DFT results

V$_2$FeW (P4/mmm, No. 123) by r²SCAN => mean atomic volume 13.1 Å³/atom
V2TaC2 (C2/c) by r²SCAN => bulk resistivity at room temperature 26.0 μΩ cm